Simulation summary

With DD-r²SCANH with spin-orbit coupling, we obtain for CaAg₂O₄ [I4₁/a] an Eg^dir − Eg (DD-r2SCANH) of 0.08 eV. With DD-r²SCANH with spin-orbit coupling, we obtain for cubic perovskite CaZrO₃ an Eg^dir − Eg (DD-r2SCANH) of 0.40 eV. With DD-r²SCANH with spin-orbit coupling, we obtain for CuAu-ordered InAlAs₂ an Eg^dir − Eg (DD-r2SCANH) of 0.00 eV. With DD-r²SCANH with spin-orbit coupling, we obtain for Pb4Hf3TeO13 [R3m] an Eg^dir − Eg (DD-r2SCANH) of 0.64 eV.